Q: What does DFT (r2SCAN) give for an O atom (bonded to 1 In and 3 Zn; 3.54 Å from the defect) at interstitial H (charge +1; as a hydroxyl; nearest metals Zn at 2.5 Å, Zn at 2.5 Å, In at 2.7 Å, Ga at 3.0 Å and Ga at 3.0 Å) in non-crystalline InGaZnO4 formed by cooling at 270 kelvin per picosecond (remark: not checked against measurements; a learned potential made the glass; without the cell's charged background, about 0.2 eV higher per unit of positive charge; with the core hole its sign may differ)?
A: The initial-state O 1s binding-energy shift (relative to its element's mean in the defect-free film) is 0.39 eV and the initial-state O 1s binding-energy shift (relative to the same atom without the defect) is 0.26 eV.

Q: What does DFT (r2SCAN) give for an N vacancy near the interface of Si3N4 on the polar faces of GaN (1.8 Å into the amorphous Si3N4 from interface 2, the N face, (000-1), of GaN against Si3N4, total charge +2, reaction: H in the N vacancy → the vacancy + H on a nearby anion) (remark: one path at one site in one model; only H's modes are counted; not checked against measurements)?
A: The zero-point correction to the forward barrier (with hydrogen) is -0.073 eV, the zero-point correction to the forward barrier (with deuterium) is -0.052 eV, the zero-point correction to the reverse barrier (with hydrogen) is -0.154 eV, the zero-point correction to the reverse barrier (with deuterium) is -0.109 eV, the zero-point correction to the reaction energy (with hydrogen) is 0.080 eV and the zero-point correction to the reaction energy (with deuterium) is 0.057 eV.

Q: What does a mean-field microkinetic model on r²SCAN+rVV10//rev-vdW-DF2 (worse than guessing on published processes) give for thermal ALD of TiSi2 on Si-terminated C49-TiSi2(021) (axes a < c < b) from Ti(N(CH3)2)4, then Si3H8 (doses: 10 Pa for 2 s then 100 Pa for 10 s, with 5 s purges) (remark: this model missed its lab check; the model has no sink for the precursor's carbon, so any that stays limits growth; no growth of TiSi2, with solid C favoured; that may be false, as this functional puts deposition too far uphill)?
A: The net Si growth per cycle (100 °C) is 0.00 atoms/nm² and the net Ti growth per cycle (100 °C) is 0.00 atoms/nm².

Task: estimate the ωB97M-V//ωB97X-D3(BJ) result for gas-phase fragmentation of the SiH3SiH⁻ anion to H⁻ and neutral Si(SiH3) (remark: not checked against measurements).
Answer: dissociation energy at 0 K 4.00 eV